antipolar orthorhombic ZrO2 (space group Pbca) in which germanium substitutes for 6.25% of the cations by filling consecutive cation layers one at a time (layers normal to b of the polar phase), fully relaxed Zr30Ge2O64 supercell | r²SCAN+rVV10 | Bader charge of Ge (average) 2.50 e | Bader charge of Zr (average) 2.69 e | Bader charge of O (average) -1.34 e